{"compound": "InGaZnO₄ with an amorphous structure", "system": "O atom (bonded to 3 Ga; 3.51 Å from the defect) at interstitial H (charge +1; as a hydroxyl; nearest metals Zn at 2.3 Å, Ga at 2.5 Å, Zn at 2.6 Å, Ga at 2.7 Å and Zn at 3.4 Å)", "method": "HSE06 on r²SCAN geometries", "remark": "such values missed their lab check; a learned potential made the glass", "oxygen-17 quadrupolar coupling C_Q [MHz]": 4.14}